Computed values

Compound	Symmetry	Theory	Magnetization M [μB/atom]
K₃NbS₄	I-43m	r²SCAN	0.00